[PBE+D3(BJ)] Hf₂ZrTiS₈ in #10: softest optical mode frequency at q = 0 (negative if unstable) = 23.76 cm-1
[r²SCAN] KNO₂ in #44: softest optical mode frequency at q = 0 (negative if unstable) = 93.68 cm-1